Computed values

At the r2SCAN meta-GGA level, an In atom (bonded to 6 O; 3.83 Å from the defect) at an O vacancy (charge 0; the missing O was bonded to 1 In and 2 Ga; nearest metals Ga at 1.7 Å, In at 2.0 Å, Ga at 2.1 Å, Ga at 3.0 Å and Zn at 3.3 Å) in a-InGaZnO4 (cooling rate 270 K/ps) (remark: not checked against measurements; a learned potential made the glass; with the core hole its sign may differ) shows an initial-state In 1s binding energy relative to the average for indium in the defect-free film of 0.40 eV and an In 1s binding energy shift in the initial-state approximation, relative to the same atom without the defect of 0.04 eV.